Q: What does DFT-r2SCAN give for NaCl (table salt) (space group Fm-3m) (fully relaxed (001)[110] shear deformation)?
A: The lowest vibrational frequency of a small supercell strained 28% in shear (rigid translations removed, imaginary shown as negative) is 1.28 THz.

Q: What does DFT-r2SCAN give for TiAl (titanium aluminide) (space group P4/mmm) (L1₀, in-plane biaxial tension on (110) with εxx = εyy and σzz = 0, z normal to the plane)?
A: The lowest normal-mode frequency of a small supercell at biaxial strain ε = 4% (centre-of-mass translations omitted, negative for an unstable mode) is 1.72 THz.

Task: estimate the DFT-r2SCAN result for InAs (indium(III) arsenide) (space group F-43m) (tensile axis [111], superimposed isotropic tension held at 2 GPa, remaining stresses relaxed, with the hydrostatically expanded crystal as the stress and strain reference).
Answer: lowest phonon frequency at 12.5% tensile strain (small-supercell wavevectors, translational modes excluded, negative if imaginary) 1.58 THz

Task: estimate the DFT-r2SCAN result for RuSi (space group Pm-3m) (under a constant hydrostatic pressure of 8 GPa, in shear on (110) along [001], other stresses relaxed, stress and strain counted from the hydrostatic state).
Answer: lowest vibrational frequency of a small supercell strained 7% in shear (rigid translations removed, imaginary shown as negative) 3.76 THz and lowest vibrational frequency of a small supercell strained 10.5% in shear (rigid translations removed, imaginary shown as negative) 2.44 THz

Q: What does DFT-r2SCAN give for Mo5Si3 (space group I4/mcm) (W5Si3-type structure, in shear on (110) along [1-11], other stresses relaxed)?
A: The lowest Γ-point optical mode frequency at a shear strain of 21% (imaginary frequencies given as negative) is 2.20 THz.

Task: estimate the DFT-r2SCAN result for CoSi2 (cobalt disilicide) (space group Fm-3m) (cubic fluorite, shear plane (111), shear direction [11-2], all other σij = 0).
Answer: lowest vibrational frequency of a small supercell strained 17.5% in shear (rigid translations removed, imaginary shown as negative) 1.63 THz

Task: estimate the DFT-r2SCAN result for CdTe (cadmium telluride) (space group F-43m) (fully relaxed (111)[-1-12] shear deformation).
Answer: lowest vibrational frequency of a small supercell strained 21% in shear (rigid translations removed, imaginary shown as negative) 0.75 THz and lowest vibrational frequency of a small supercell strained 24.5% in shear (rigid translations removed, imaginary shown as negative) 0.68 THz

Q: What does DFT-r2SCAN give for Sn (tin) (space group I41/amd) (A5-type structure, uniaxial tensile stress along [001], all other stress components zero)?
A: The lowest phonon frequency at 2.5% tensile strain (small-supercell wavevectors, translational modes excluded, negative if imaginary) is 0.90 THz.

Q: What does DFT-r2SCAN give for NiAl (nickel monoaluminide) (space group Pm-3m) (constant hydrostatic P = −2 GPa, (110)[001] shear, other σij relaxed, stress and strain referenced to the state under P alone) (remark: past the first instability in r2SCAN)?
A: The lowest vibrational frequency of a small supercell strained 21% in shear (rigid translations removed, imaginary shown as negative) is -1.62 THz.

Q: What does DFT-r2SCAN give for NbAl3 (niobium trialuminide) (space group I4/mmm) (D0₂₂ structure, equibiaxial tension in (001), normal direction relaxed)?
A: The lowest normal-mode frequency of a small supercell at biaxial strain ε = 12% (centre-of-mass translations omitted, negative for an unstable mode) is 1.48 THz.

Q: What does DFT-r2SCAN give for PtAl2 (space group Fm-3m) (fluorite-type structure, in compression along [111], other stresses relaxed) (remark: past the first instability in r2SCAN)?
A: The lowest vibrational frequency of a small supercell strained 8% in compression (rigid translations removed, imaginary shown as negative) is -0.79 THz, the lowest vibrational frequency of a small supercell strained 14% in compression (rigid translations removed, imaginary shown as negative) is -2.37 THz and the lowest vibrational frequency of a small supercell strained 22% in compression (rigid translations removed, imaginary shown as negative) is -4.01 THz.

Task: estimate the DFT-PBEsol result for Co (cobalt) (space group P63/mmc) (under hydrostatic tension) (remark: past the first instability in PBEsol).
Answer: minimum phonon frequency over q-points commensurate with a small supercell at an average linear strain of 8% (excluding acoustic modes at Γ, imaginary given as negative) -3.09 THz and minimum phonon frequency over q-points commensurate with a small supercell at an average linear strain of 12% (excluding acoustic modes at Γ, imaginary given as negative) -4.74 THz